First-principles data

With MACE-MPA-0 (machine-learned potential), we obtain for SnPbLa$_2$S$_6$ (space group I4/m) a heat of formation of -1.04 eV/atom.
With PET-OMat-S (machine-learned potential), we obtain for AgRbCl$_2$ (space group P$\bar{3}$m1) a V/N of 28.5 A^3/atom.